Computed values

Compound; System; Method; Remark; Only stable charge state within the gap of amorphous Si3N4 [e]
vacant O site near the interface of SiO2 on Si3N4; 4.0 Å deep in the a-SiO2 layer measured from interface 1, bonded to 2 Si; HSE06 hybrid DFT; "one site in one model; shallow levels aren't counted"; 0.00